the reaction Ru(C6H6)(chd)* → Ru(cyclo[CCHCHCHCHCH])(chd)* + H* on Al-terminated RuAl(100) precovered with 4.3 C2H5 per nm² (1.61 nm² cell, chd: 1,3-cyclohexadiene) was studied in harmonic transition-state theory on RPBE//rev-vdW-DF2 (remark: the barrier may be too high, as the path starts above the reactants' lowest state; the barrier may be too low, as DFT didn't follow the whole path; may be too fast, as any rise to the separated fragments isn't counted; the reactant is unbound in this method, so this means little), where its log10 of the forward rate constant in s⁻¹ (200 °C) equals -17.0, its log10 of the forward rate constant in s⁻¹ (300 °C) equals -12.0 and its log10 of the forward rate constant in s⁻¹ (400 °C) equals -8.5.
The reaction Sc* + 3 F* + Hdmae(g) → Sc vacancy + ScF2(dmae)(g) + HF(g) (dmae = 2-dimethylaminoethoxide) at a top Sc atom (originally bonded to 5 F) on ScF3(100) at its fivefold site (1.62 nm² cell) was studied in rev-vdW-DF2//r2SCAN+rVV10 (remark: r2SCAN+rVV10 missed its lab check on which materials etch; includes a rearrangement of the surface; the vacancy's form may be peculiar to r2SCAN+rVV10), where its overall reaction energy per atom removed equals 4.61 eV.
Within transition-state theory on RPBE with r2SCAN+rVV10's prefactor, a single Mg adatom at an A step (with a square microfacet) of Ir(111) (remark: the same calculation in r2SCAN+rVV10 missed its lab check on barriers) is found to have a rate per path of descending the step by a hop (25 °C) of 7.4e+09 s⁻¹, a rate per path of descending the step by a hop (100 °C) of 2.5e+10 s⁻¹ and a rate per path of descending the step by a hop (250 °C) of 9.6e+10 s⁻¹.
A surface O atom (bonded to 2 Hf, and to B of the adsorbate; 0.2 Å below the adsorbate-free surface's top heavy atom) beside intact adsorbed BF3 on fluorinated monoclinic HfO₂(001) surface with 7.6 bridging F atoms per nm² (coverage 0.95 per nm²) was studied in r2SCAN on r2SCAN+rVV10 geometries (remark: one of several forms of this termination; the surface is metastable, as it has a lower form), where its Bader charge of O (ground state) equals -1.41 e and its Bader charge of O (with the core hole, counting its charge) equals -0.83 e.
the aqueous conversion of [Mn(C3H3O4)(H2O)4]⁺ (octahedral, sextet, ligand bound by 2 carboxyl O, protonated at carboxyl O) to [Mn(C3H3O4)(H2O)5]⁺ (octahedral, sextet, ligand bound by 1 carboxyl O, protonated at carboxyl O) (balanced by liquid water; ligand, in any protonation state: malonate) was studied in ωB97M-V/SMD//B3LYP-D4 with 12 explicit outer waters and a learned potential's vibrations (remark: not checked against measurements; unsure by about 10 kJ/mol), where its standard Gibbs energy change at 25 °C equals 3.0 kJ/mol.
The reaction Ca(CO)* + 2 F* → Ca vacancy + CaF2(CO)(g) at a top Ca atom (originally bonded to 7 F) on CaF₂ (111) surface (1.52 nm² cell) was studied in ωB97M-V//r2SCAN+rVV10 (remark: not checked against measurements), where its desorption energy of the etch product equals 6.56 eV.
An ordered monolayer of the phosphonic acid C6H2F5O3P (R-PO(OH)2 → RPO3H* + H*, R = pentafluorophenyl, H* on a surface anion) on bare α-Al2O3(0001) was studied in BEEF-vdW on rev-vdW-DF2 geometries (remark: this kind of calculation missed its lab check; at one density or more, protons moved, so the layer isn't quite the equation's product; at one density or more, includes a rearrangement of the surface), where its packing density with the lowest energy per molecule (out of 2.04, 2.56 and 3.41) equals 2.56 molecules/nm².
Within PBEsol on r2SCAN geometries, Li migration by the vacancy mechanism in ScAl [Pm-3m] (on Sc's site, paired with a vacancy of Sc) (remark: not checked against measurements; the whole cell distorts, so it may depend on the cell's size; an upper bound; activation energies built on it missed their lab check) is found to have a migration barrier (in all three dimensions) of 1.77 eV and a top of the highest hop in which the guest moves (above the lowest guest-vacancy pair) of 1.21 eV.
Ni/Si-terminated NiSi(010) with S in a subsurface interstitial position (axes b < a < c, 1.7 S atoms/nm², most stable site 2.15 to 4.3 Å deep) was studied in rev-vdW-DF2 (remark: metastable, as a structure with a displaced host atom lies over 1 eV lower), where its height of S above the clean surface's top atoms equals -2.59 Å, its distance from S to the nearest Ni equals 2.15 Å, its distance from S to the nearest Si equals 2.17 Å and its Bader charge of S equals -1.20 e.
Within HSE, Hf on Ga's site next to a vacancy of Ga in β-Ga2O3 [C2/m] (charge 0, spin 1, on the Ga site with 4 O at a mean 1.84 Å and the Ga site with 4 O at a mean 1.84 Å, about C2h symmetry, nucleus: Ga with 4 O at 1.82 to 1.86 Å, 4.28 Å from the atom with the most spin, mean of 2 alike) (remark: the isotropic part lacks core polarization) is found to have an isotropic ⁶⁹Ga hyperfine coupling a of -2.11 MHz and an axial ⁶⁹Ga hyperfine coupling b (A∥ = a + 2b) of 0.13 MHz.
Within harmonic transition-state theory on r2SCAN+rVV10//rev-vdW-DF2, the reaction Ti(N(CH3)2)2Cl2* → Ti(N(CH3)2)Cl2* + N(CH3)2* on Al-terminated Al3Ti(110) precovered with 17.1 H per nm² (1.4 nm² cell) (remark: the same calculation in rev-vdW-DF2 missed its lab check on clean surfaces' barriers; the layer rearranges into a higher form than its reference, and a lower one may exist; the search may have missed a lower arrangement of the layer; may be too fast, as any rise to the separated fragments isn't counted) is found to have a log10 of the forward rate constant in s⁻¹ (200 °C) of 6.4, a log10 of the forward rate constant in s⁻¹ (300 °C) of 7.6, a log10 of the forward rate constant in s⁻¹ (400 °C) of 8.5 and a log10 of the reaction probability per collision from the gas (300 °C, if the layer doesn't block it) of -0.1.
a ferroelectric Pca2_1 ZrO₂(001) film sandwiched between Mo(110) electrodes under short-circuit conditions (8 cation planes thick, bcc Mo strained to fit the film, abrupt single-domain model, polarization counted from cubic fluorite, with 1/2 O removed and 1/2 N added for each outermost cation at its top interface, polarized away from the top interface) was studied in HSE06 band edges on the r2SCAN+rVV10 line-up (remark: this method missed its lab check), where its electron barrier (interface that the polarization points away from) equals 1.70 eV, its electron barrier (interface that the polarization points toward) equals 1.78 eV, its hole barrier (interface that the polarization points away from) equals 3.84 eV and its hole barrier (interface that the polarization points toward) equals 3.76 eV.
Within optB88-vdW//rev-vdW-DF2, Si₂Cl₆/C54-TiSi₂(111) (Si termination, I precoverage 5.1 nm⁻²) (1.36 nm² cell) (remark: the same calculation in rev-vdW-DF2 missed its lab check on clean surfaces) is found to have an adsorption energy (negative if bound) of -0.68 eV and a change in adsorption energy from the clean surface (positive if weaker) of -0.04 eV.
An antimony atom occupying a carbon lattice site in silicon carbodiimide nitride (Si₂CN₄) [Aea2, #41] was studied in DD-RSH-CAM, where its distance from the Sb atom to its nearest neighbour, N (charge -3) equals 1.92 Å and its displacement of the Sb atom from the lattice site (charge -3) equals 1.03 Å.
ruthenium monosilicide (RuSi) [Pm3̄m, #221] (under a constant hydrostatic pressure of 8 GPa, in tension along [111], other stresses relaxed, stress and strain counted from the hydrostatic state) was studied in GGA-PBEsol (remark: not checked against measurements; in r2SCAN an instability sets in before the peak), where its ideal tensile strength (first peak of the true stress) equals 25.8 GPa and its engineering tensile strain at the peak stress equals 27.5 %.
K on Zn's site in Zn2SnO4 [P4122] (on the 4c site with 4 O neighbours at a mean 1.99 Å, in the growth that favours it most, with chemical potentials relative to the elements of -2.36 eV for K and -2.18 eV for Zn) was studied in r2SCAN with HSE06 band edges (remark: not converged with the cell's size; not checked against measurements), where its formation energy with Fermi level at valence band top (charge -1) equals 4.20 eV and its formation energy with Fermi level in mid gap equals 2.57 eV.
Within RPBE//r2SCAN+rVV10, the removal of one surface atom as Mo(g) on Br-covered Mo(100) at a coverage of 2.5 Br atoms/nm², starting from the clean surface (0.79 nm² cell) (remark: not checked against measurements; an upper bound; r2SCAN+rVV10's magnetism here may be an artefact) is found to have a removal energy (at the easiest site found, with any ligands taken from the surface) of 6.01 eV.
An O atom (bonded to 1 In and 3 Zn; 3.75 Å from the defect) at interstitial H (charge +1; as a hydroxyl; nearest metals Zn at 2.4 Å, Zn at 2.4 Å, Zn at 2.5 Å, Zn at 2.6 Å and In at 2.6 Å) in amorphous In-Zn oxide (In:Zn = 1:2) was studied in HSE06 on r2SCAN geometries (remark: such values missed their lab check; a learned potential made the glass; the sign means little, as η is near 1), where its quadrupole coupling C_Q of ¹⁷O equals 2.81 MHz.
the gas-phase protolysis Co(EtCp)2 + HCl → Co(EtCp)Cl + EtCpH (EtCpH: 1-ethylcyclopentadiene) was studied in transition-state theory with Eckart tunneling on PW6B95-D3(BJ)//ωB97X-D3(BJ) (remark: the same calculation in ωB97M-V missed its lab check on rates; part of the path wasn't followed, so the barrier may be higher; needs a change of spin, so may be far slower), where its log10 of the rate constant in cm³ molecule⁻¹ s⁻¹ (100 °C, quartet path, high-pressure limit) equals -20.8, its log10 of the rate constant in cm³ molecule⁻¹ s⁻¹ (200 °C, quartet path, high-pressure limit) equals -19.1, its log10 of the rate constant in cm³ molecule⁻¹ s⁻¹ (300 °C, quartet path, high-pressure limit) equals -17.9 and its log10 of the rate constant in cm³ molecule⁻¹ s⁻¹ (400 °C, quartet path, high-pressure limit) equals -17.1.
Within RPBE, a Si dangling bond (backed by two Si and one O) near the interface of HfSiO4 on Si(001) (0.7 Å into the Si from interface 1, the upper (001) face of Si against HfSiO4, total charge 0, reaction: Si-H + HCl → Si-Cl + H2) (remark: one path at one site in one model; the products have a lower arrangement; not checked against measurements) is found to have an energy of the final state relative to the neutral passivated site alone and HCl in the gas of 1.12 eV.
A Zn atom (bonded to 4 O; 3.53 Å from the defect) at an O vacancy (charge +2; the missing O was bonded to 2 Ga and 1 Zn; nearest metals Ga at 1.9 Å, Zn at 2.3 Å, Ga at 2.6 Å, Zn at 3.2 Å and Zn at 3.2 Å) in amorphous In-Ga-Zn oxide (In:Ga:Zn = 1:2:1) was studied in r²SCAN (remark: such values missed their lab check; a learned potential made the glass), where its quadrupole coupling C_Q of ⁶⁷Zn equals 23.4 MHz and its field-gradient asymmetry η equals 0.83.
CH3CH2I adsorbed on Rh(111) precovered with 2.5 Me-amd per nm² (1.57 nm² cell, Me-amd: N,N'-dimethylacetamidinate) was studied in rev-vdW-DF2 (remark: this method missed its lab check on clean surfaces), where its adsorption energy (negative if bound) equals -1.03 eV.
Within transition-state theory on HSE06-D3(BJ)//r2SCAN+rVV10, the etch step (*GeH)(*Si)2Si(OH) + HCl(g) → (*GeH)(*Si)2SiCl + H2O(g) (HCl replacing OH) on Si0.5Ge0.5(100), with OH on each dimer's Si and H on its Ge, on alternate sides of the row (at the Si that starts bonded to O at 1.66, Si at 2.35, Si at 2.36 and Ge at 2.47 Å, whose 1.66 Å bond breaks, 1.22 nm² cell) (remark: r2SCAN+rVV10 missed its lab check on barriers; one random arrangement of the alloy) is found to have a log10 of the rate of crossing the barrier in s⁻¹ (from the gas at 1 Torr, per free site, 25 °C) of -5.3, a log10 of the rate of crossing the barrier in s⁻¹ (from the gas at 1 Torr, per free site, 250 °C) of -2.0, a log10 of the rate of crossing the barrier in s⁻¹ (from the gas at 1 Torr, per free site, 600 °C) of -0.2, a log10 of the rate constant of crossing the barrier in s⁻¹ (from the adsorbed state, 25 °C) of -2.7, a log10 of the rate constant of crossing the barrier in s⁻¹ (from the adsorbed state, 250 °C) of 3.7 and a log10 of the rate constant of crossing the barrier in s⁻¹ (from the adsorbed state, 600 °C) of 7.0.
Within HSE, a regular Si–O bond in the interfacial region of SiO₂ on Si(001) (0.7 Å into the amorphous SiO2 from interface 1, total charge 0, reaction: among the atoms of Si-O + HF, a step that breaks F-H and forms Si-F and O-H) (remark: one path at one site in one model; the reactants have a lower arrangement; not checked against measurements) is found to have a reaction energy (final less initial state) of 0.53 eV.